Simulation summary

amorphous HfO2 with 6.7 OH per nm², reaction O-H* + hexyne → O-(hexyne·H)* (hexyne = 3-hexyne), 1.19 nm² cell, gas at 10 Pa
functional: transition-state theory on HSE06-D3(BJ)//r2SCAN+rVV10
remark: r2SCAN+rVV10 missed its lab check on sticking probabilities; a lower path may exist; one patch of a glass that a learned potential made
Arrhenius activation energy of the reaction from the adsorbed state (250 °C): 1.86 eV
log10 of the rate constant of the reaction from the adsorbed state in s⁻¹ (250 °C): -7.1
log10 of the reverse rate constant in s⁻¹ (250 °C): -14.6
log10 of the reaction probability per collision (250 °C): -15.0